Calculated properties

Q: What does r²SCAN give for ZrTaZn6 (space group P4/mmm)?
A: The bulk modulus B is 124 GPa.

Task: estimate the r²SCAN result for a (010) slab of Zr2Cu2Si3 (space group Cmcm).
Answer: r2SCAN-calculated hydrogen adsorption energy ΔE_H 0.082 eV